Computed values

When MnAl6Ga2 (space group P-62m) is calculated with DFT-PBEsol, the formation energy is -0.1 eV per atom.